Calculated properties

Ru adatom on free-standing single-layer 1H-MoS2 under 2% biaxial tensile strain, with one S vacancy in the top face and one in the bottom face as close as possible was studied in RPBE on r2SCAN+rVV10 geometries (remark: the same calculation in r2SCAN+rVV10 missed its lab check), where its E_ads at the most favorable site, referenced to the isolated atom, positive for binding equals 4.06 eV, its ETS − E_free atom for penetration through the sheet equals -2.42 eV, its energy relative to an adatom on the pristine sheet at its deepest site equals -1.70 eV and its energy at the top of the pass-through path measured from the adatom state on the pristine monolayer equals -0.06 eV.